1. CdCu2SiTe2Se2 (Fmm2, no. 42): Boltzmann equation in r2SCAN+rVV10 coherence fraction κC/(κP + κC) at room temperature from r2SCAN BTE calculations 3.27 %, max-to-min anisotropy ratio of the phonon thermal conductivity at room temperature from r²SCAN BTE calculations 1.23, 300 K lattice thermal conductivity (LTC) in the lowest-κ direction from r2SCAN Boltzmann transport calculations 2.79 W/(m K), mean relative phonon linewidth at room temperature (BTE, r2SCAN) 2.83 %, r2SCAN BTE lattice thermal conductivity at room temperature, averaged over x, y and z 3.19 W/(m K)
2. Na4PbO4 (P-1): Boltzmann equation in r2SCAN coherence fraction κC/(κP + κC) at room temperature from r2SCAN BTE calculations 16.01 %, r2SCAN anisotropy ratio (max/min) of the lattice thermal conductivity κL at room temperature 1.27, r2SCAN phonon thermal conductivity κph in the direction of poorest heat conduction at room temperature 2.19 W/(m K), mode-averaged phonon linewidth normalized by frequency at room temperature with the r2SCAN meta-GGA 3.5 %, r2SCAN BTE lattice thermal conductivity at room temperature, averaged over x, y and z 2.43 W/(m K)
3. yttrium sulfide (R-3c, no. 167): Boltzmann equation in r2SCAN coherence fraction κC/(κP + κC) at room temperature from r2SCAN BTE calculations 3.28 %, max-to-min anisotropy ratio of the phonon thermal conductivity at room temperature from r²SCAN BTE calculations 1.20, 300 K lattice thermal conductivity (LTC) in the lowest-κ direction from r2SCAN Boltzmann transport calculations 5.51 W/(m K), mean relative phonon linewidth at room temperature (BTE, r2SCAN) 1.58 %, average κL (r2SCAN, 300 K) 5.88 W/(m K)
4. Pt2Se3 (R-3m, no. 166): Boltzmann equation in r2SCAN+rVV10 coherence fraction κC/(κP + κC) at room temperature from r2SCAN BTE calculations 0.99 %, mean relative phonon linewidth at room temperature (BTE, r2SCAN) 0.35 %
5. CrMgLuS4 (Imma, no. 74): Boltzmann equation in r2SCAN coherence fraction κC/(κP + κC) at room temperature from r2SCAN BTE calculations 1.89 %, mean relative phonon linewidth at room temperature (BTE, r2SCAN) 0.89 %
6. In2BaSb4 (Pnma, no. 62): Boltzmann equation in r2SCAN+rVV10 coherence fraction κC/(κP + κC) at room temperature from r2SCAN BTE calculations 11.65 %, max-to-min anisotropy ratio of the phonon thermal conductivity at room temperature from r²SCAN BTE calculations 2.58, 300 K lattice thermal conductivity (LTC) in the lowest-κ direction from r2SCAN Boltzmann transport calculations 0.62 W/(m K), mean relative phonon linewidth at room temperature (BTE, r2SCAN) 1.81 %, mean phonon thermal conductivity κph at room temperature calculated using r2SCAN with van der Waals corrections 1 W/(m K) [observed: thermal conductivity = 1.7 W/(m K) (polycrystal, 298 K, ingot sample, total, approximate)]
7. MnBa2Te3 (Pnma, no. 62): Boltzmann equation in r2SCAN coherence fraction κC/(κP + κC) at room temperature from r2SCAN BTE calculations 11.32 %, mode-averaged phonon linewidth normalized by frequency at room temperature with the r2SCAN meta-GGA 1.5 %
8. Ba2BiInS5 (Cmc21): Boltzmann equation in r2SCAN coherence fraction κC/(κP + κC) at room temperature from r2SCAN BTE calculations 12.35 %, r2SCAN anisotropy ratio (max/min) of the lattice thermal conductivity κL at room temperature 2.88, r2SCAN phonon thermal conductivity κph in the direction of poorest heat conduction at room temperature 0.82 W/(m K), mode-averaged phonon linewidth normalized by frequency at room temperature with the r2SCAN meta-GGA 3.4 %, r2SCAN BTE lattice thermal conductivity at room temperature, averaged over x, y and z 1.37 W/(m K)
9. ZnMg4Se5 (R3m, no. 160): Boltzmann equation in r2SCAN+rVV10 coherence fraction κC/(κP + κC) at room temperature from r2SCAN BTE calculations 0.98 %, max-to-min anisotropy ratio of the phonon thermal conductivity at room temperature from r²SCAN BTE calculations 1.39, 300 K lattice thermal conductivity (LTC) in the lowest-κ direction from r2SCAN Boltzmann transport calculations 10.80 W/(m K), mean relative phonon linewidth at room temperature (BTE, r2SCAN) 0.75 %, mean phonon thermal conductivity κph at room temperature calculated using r2SCAN with van der Waals corrections 13.62 W/(m K)
10. CuIn5Se8 (P-42m): Boltzmann equation in r2SCAN coherence fraction κC/(κP + κC) at room temperature from r2SCAN BTE calculations 3.00 %, r2SCAN anisotropy ratio (max/min) of the lattice thermal conductivity κL at room temperature 1.15, r2SCAN phonon thermal conductivity κph in the direction of poorest heat conduction at room temperature 3.25 W/(m K), mode-averaged phonon linewidth normalized by frequency at room temperature with the r2SCAN meta-GGA 1.4 %, r2SCAN BTE lattice thermal conductivity at room temperature, averaged over x, y and z 3.57 W/(m K)
11. Sr6Y2Al4O15 (C2): Boltzmann equation in r2SCAN coherence fraction κC/(κP + κC) at room temperature from r2SCAN BTE calculations 56.18 %, max-to-min anisotropy ratio of the phonon thermal conductivity at room temperature from r²SCAN BTE calculations 1.20, 300 K lattice thermal conductivity (LTC) in the lowest-κ direction from r2SCAN Boltzmann transport calculations 1.07 W/(m K), mean relative phonon linewidth at room temperature (BTE, r2SCAN) 6.53 %, average κL (r2SCAN, 300 K) 1.14 W/(m K)
12. ZnCd3S4 (P-43m, no. 215): Boltzmann equation in r2SCAN coherence fraction κC/(κP + κC) at room temperature from r2SCAN BTE calculations 1.36 %, max-to-min anisotropy ratio of the phonon thermal conductivity at room temperature from r²SCAN BTE calculations 1.00, 300 K lattice thermal conductivity (LTC) in the lowest-κ direction from r2SCAN Boltzmann transport calculations 10.59 W/(m K), mean relative phonon linewidth at room temperature (BTE, r2SCAN) 0.80 %, average κL (r2SCAN, 300 K) 10.59 W/(m K)